Computed values

- Pt3TlAs in P4/nmm, (101) surface: DFT (r2SCAN) E_ads of OH (r2SCAN) 0.02 eV, E_ads of OOH (r2SCAN) 3.57 eV, OH adsorption energy minus OOH adsorption energy with the r2SCAN meta-GGA functional -3.552 eV
- Zr-Nb-Ga compound Zr4NbGa3 in I4/mcm, tetragonal, (100) face, slab: large: DFT (r2SCAN) E_ads of OH (r2SCAN) -2.618 eV